Computed values

Q: What does r²SCAN+rVV10 give for the reaction O-H* + O-Ta(NtBu)(NMe2)2* → (O)2Ta(NtBu)(NMe2)* + HNMe2 (later ligand exchange; following O-H* + Ta(NtBu)(NMe2)3 → O-Ta(NtBu)(NMe2)2* + HNMe2; the grafted Ta is bonded to one O of the surface) on amorphous SiO2 with a surface OH density of 4.1 nm⁻² (simulation box cross-sectional area: 1.45 nm2) (remark: may be largely strain; one patch of a glass that a learned potential made)?
A: The new Ta-O bond length in the product is 1.98 Å.